Within RPA@r2SCAN, ScBN2 in R3m is found to have a formation energy of -0.7 eV per atom.
Within r2SCAN+rVV10, Ti2Ir2Co2CdGa in P-4m2 (remark: doubtful: the run may have ended in a false, metastable or unconverged electronic or spin state) is found to have a density of states within about 0.2 eV of the Fermi level of 0.391 states/eV per atom.
MgV2ZrO6 in R3 (spins alternating (10-10) planes) was studied in DFT (PBEsol), where its volume equals 10 Å³ per atom.
Within r2SCAN+rVV10, InGa$_3$P$_4$ in P$\bar{4}$m2 (remark: doubtful) is found to have an electron effective mass of 0.20 electron masses.
Co$_2$TaAl in P4/mmm was studied in DFT-LDA, where its calculated band gap equals 0.0 eV.
In$_2$Ga$_2$P$_3$As in P3m1 was studied in HSE06 hybrid DFT, where its calculated band gap equals 1.0 eV.
Within DD-RSH-CAM, B$_8$P$_6$SbAs in Amm2 (under uniaxial strain of -1.2% in the [001] direction) is found to have a calculated smallest direct gap of 1.730 eV.
Within HSEsol, VAg$_3$ in I4/mmm (remark: not the ground state) is found to have a magnetic moment of 0.9 μB per atom.
Within DFT (PBEsol), ScCuS$_2$ in R$\bar{3}$m is found to have an electron effective mass of 0.64 electron masses.
Ge3SiC in Cm was studied in SevenNet-l3i5 (machine-learned potential), where its formation energy equals 0.3 eV per atom.
Within SCAN+rVV10, Ca3Ga3Si2TaO14 in P321 (remark: doubtful: it includes the strain energy of another functional's geometry) is found to have a formation energy of -3.0 eV per atom.
Fe$_5$CoGa$_2$ in Pbam was studied in DFT (PBEsol), where its density of states within about 0.4 eV of the Fermi level equals 0.753 states/eV per atom, its spin polarisation near the Fermi level equals -50.32 % and its largest spin moment on one atom equals 2.390 μB.
CsRbK$_4$Br$_6$ in C2/m was studied in DFT-LDA, where its formation energy equals -2.2 eV per atom.
CuHgAlTe$_3$ in Cm was studied in MACE-MPA-0 (machine-learned potential), where its shear modulus (Hill average) equals 17.08 GPa, its Young's modulus (Hill average) equals 45.20 GPa, its Poisson's ratio (Hill average) equals 0.323, its longitudinal speed of sound in a polycrystal equals 3.301 km/s, its transverse speed of sound in a polycrystal equals 1.688 km/s and its elastic Debye temperature equals 179.0 K.
MnGe$_4$Te$_5$ in I4 was studied in DFT-LDA (remark: not the ground state), where its magnetic moment equals 0.5 μB per atom.
Within LAK, trigonal La1 O6 Sb1 Sn1 in P-31m is found to have a hole mass (harmonic mean over directions) of 2.330 m_e.
Within DFT (PBEsol), NbMo$_4$Co in F$\bar{4}$3m (at the lattice parameters of NbFe$_4$Co) is found to have a bulk modulus of 637 GPa.
dichromium nitride in P4$_2$/mnm was studied in MVS, where its density of states within about 0.2 eV of the Fermi level equals 1.201 states/eV per atom.
Within SCAN+rVV10, NbPt2Al5 in I4/mmm is found to have a density of states within about 0.2 eV of the Fermi level of 0.384 states/eV per atom.
Within rigid-ion Morse (force field), baddeleyite (zirconia) (shear strain of +1.5% between the [010] and [100] directions) is found to have an energy relative to the unstrained cell of 1.423 meV/atom and a shear stress of 2.573 GPa.
CuMnO$_2$ in P$\bar{1}$ (-2% isotropic strain within the (001) plane) was studied in r2SCAN meta-GGA, where its calculated band gap equals 0.9 eV.
V$_8$Ta in I4/mmm (+1.5% isotropic strain within the (001) plane) was studied in MVS, where its density of states within about 0.2 eV of the Fermi level equals 1.484 states/eV per atom.
Within HSE06 hybrid DFT, MnPtZn$_2$ in I4/mmm (external pressure of 3 GPa) is found to have a density of states within about 0.2 eV of the Fermi level of 0.265 states/eV per atom, a spin polarisation near the Fermi level of 5.74 % and a largest spin moment on one atom of 4.371 μB.
PbCd6S3Se4 in R3m was studied in HSE06 hybrid DFT, where its calculated band gap equals 0.5 eV.